{"compound": "Cu2HgSnS2Se2", "space_group": "P1", "method": "PET-OMAD-S (machine-learned potential)", "E_form [eV per atom]": -0.28}
{"compound": "MAX-phase Nb2GaC", "system": "Nb-site Hf, site fraction 1/16", "method": "HISS", "average DOS within approximately ±0.4 eV of the Fermi level [states/eV per atom]": 0.303}
{"compound": "C7 Hf5 Ti2", "space_group": "P-1, no. 2", "system": "neutral Hf monovacancy (site 3 of 3), periodic cell with 42 atoms", "method": "GGA-PBEsol", "average DOS within approximately ±0.4 eV of the Fermi level [states/eV per atom]": 0.254}
{"compound": "Ir1 Rh4", "space_group": "R-3m, no. 166", "system": "(10-11) face, 9.3-Å-thick slab", "method": "HSE", "average DOS within approximately ±0.2 eV of the Fermi level [states/eV per atom]": 0.911}